H-terminated Si(100)-(2×1) with one H per dimer atom, reaction Si-H* + AlEt3 → Si-AlEt2* + C2H6 (ligand exchange on a hydrogen-ended surface), periodic surface cell, 1.18 nm²; r2SCAN+rVV10; ZPE contribution to the surface reaction barrier E_a, referenced to the adsorbed reactant: -0.01 eV; ZPE(TS) − ZPE(separated reactants): 0.01 eV; ZPE correction to the adsorption energy of the unreacted adsorbed state: 0.02 eV; zero-point correction to ΔE_rxn, from the separated reactants to the separated products: 0.09 eV